formula & space group & method & magnitude of e²qQ/h at the N site [MHz] & frequency of the uppermost N NQR line [MHz] & principal EFG component V$_{zz}$ at the F site [×10²¹ V/m²] & F-site field-gradient asymmetry parameter \\
\hline
BaN$_2$F & Pmmn & DFT (r2SCAN) & 2.47 & 2.39 & 0.24 & 0.01 \\